First-principles data

* Zr6GaSb in Pm-3, #200: PET-OMat-S (machine-learned potential) lowest optical phonon at the zone centre (negative if imaginary) 85.71 cm⁻¹
* rutile-type iridium(IV) oxide, -2% uniaxial deformation along [100]: hybrid DFT (HSE06) lowest optical phonon at the zone centre (negative if imaginary) 191.4 cm⁻¹
* LiCa2SbO in P4/mmm, #123: DFT-PBEsol lowest optical phonon at the zone centre (negative if imaginary) 115.0 cm⁻¹
* BaVN3 in Cmcm, #63, under 8 GPa pressure: DFT (r2SCAN) lowest optical phonon at the zone centre (negative if imaginary) -398.0 cm⁻¹
* RuPSe in P21/c, #14, under 9 GPa pressure: PET-MAD-S 1.6 (machine-learned potential) lowest optical phonon at the zone centre (negative if imaginary) 133.5 cm⁻¹
* rock-salt InP in Fm-3m, -0.5% biaxial strain in the (110) plane: vdW-DF-C09 lowest optical phonon at the zone centre (negative if imaginary) 171.4 cm⁻¹
* In2Al3AsSb4 in R3m, #160: PET-OMAD-S (machine-learned potential) lowest optical phonon at the zone centre (negative if imaginary) 28.67 cm⁻¹
* MgSc2GeO6 in P-3m1: DFT (r2SCAN) lowest optical phonon at the zone centre (negative if imaginary) 49.34 cm⁻¹